Computed values

alpha-quartz SiO2(0001) bearing 9.7 geminal silanol groups per square nanometer, N atom (in C12H31N4W; bonded to C and W; N-C 1.45 Å, N-W 1.76 Å) of reacted W(NtBu)2(NMe2)2 (turned into C12H31N4W (with H from the slab, on O)), at a coverage of 0.70/nm² by HSE06 ΔSCF on r²SCAN+rVV10 geometries (remark: not checked against measurements; other products may be lower) → core-level N 1s binding-energy shift (relative to N bonded to C and W in gaseous W(NtBu)2(NMe2)2) 0.61 eV
beta-Si3N4, carbon substituting for silicon (C_Si), charge 0, atom: N with 3 Si at 1.72 to 1.73 Å, 3.2 Å from the defect by HSE06 ΔSCF on r²SCAN geometries (remark: such values missed their lab check) → N 1s binding energy shift with respect to the corresponding site in the pristine bulk -0.13 eV, N 1s BE shift referenced to the mean over N sites in the pristine host -0.03 eV
GaN, fluorine–aluminum complex (F_N–Al_Ga), charge +2, atom: N with 1 Al at 1.85 Å and 3 Ga at 1.96 to 1.98 Å, 1.8 Å from the defect by PBEsol ΔSCF on r²SCAN geometries (remark: such values missed their lab check) → EB(N 1s) − EB(N 1s, perfect crystal) 0.69 eV
amorphous Al2O3 with a surface fluorine density of 7.2 nm⁻², N atom (bonded to 2 C and Si, and to Al of the surface) of intact adsorbed SiMe3(NMe2), at a coverage of 0.90/nm² by r²SCAN ΔSCF on r²SCAN+rVV10 geometries (remark: not checked against measurements; one small patch, and a learned potential made the glass; the surface is metastable, as it has a lower form; a bond of the surface opens) → XPS chemical shift of N 1s with respect to N bonded to 2 C and one Si in gaseous (dimethylamino)trimethylsilane 2.39 eV, initial-state shift ΔE_init(N 1s) relative to N bonded to 2 C and Si in a free Me3SiNMe2 molecule 3.40 eV, relaxation contribution to the N 1s XPS chemical shift (referenced to N with 2 C and one Si as bonded neighbors in TMSDMA vapor) -1.01 eV
Ru(0001), with a full layer of H in fcc hollows, N atom (in C6H18N3Sn; bonded to 2 C and Sn; one of 2 alike) of reacted Sn(NMe2)4 (split into C6H18N3Sn (on Ru) and C2H7N (with H from the slab, with no bond to the surface)), coverage 0.99 per nm² by RPBE ΔSCF on r²SCAN+rVV10 geometries (remark: not checked against measurements; other products may be lower; a charge-transfer final state, so the main line may lie higher) → N 1s core-level shift (CLS) from N bonded to 2 C and one Sn in the isolated Sn(NMe2)4 molecule, aligned to the vacuum level by adding the adsorbate-free slab's work function -1.08 eV
hydroxylated monoclinic HfO2(-111), with 2.3 terminal OH and 2.3 bridging OH per nm², N atom (bonded to 2 C and Si, and to Hf of the surface) of intact adsorbed SiMe2(NMe2)2, coverage 0.76 per nm² by HSE06 ΔSCF on r²SCAN+rVV10 geometries (remark: not checked against measurements) → change in N 1s binding energy from that of N bonded to one Si and 2 C in bis(dimethylamino)dimethylsilane vapour 0.47 eV
AlN, oxygen substituting for nitrogen (O_N), charge -1, atom: N with 4 Al at 1.83 to 1.91 Å, 4.2 Å from the defect by r²SCAN ΔSCF (remark: such values missed their lab check) → EB(N 1s) − EB(N 1s, perfect crystal) -1.00 eV, N 1s initial-state CLS vs. defect-free bulk -0.89 eV, final-state term of the N 1s CLS (referenced to the defect-free bulk) -0.11 eV
Mo(110), with half a layer of O in threefold hollows (2×1), N atom (bonded to 2 C and Zr, and to 2 Mo of the surface) of intact adsorbed Zr(NMe2)4, coverage 0.89 per nm² by RPBE ΔSCF on r²SCAN+rVV10 geometries (remark: not checked against measurements; partly dissociated, with a bond stretched by over 18%) → N 1s binding energy shift relative to N bonded to 2 C and Zr in gas-phase Zr(NMe2)4, with the work function of the adsorbate-free surface added 0.61 eV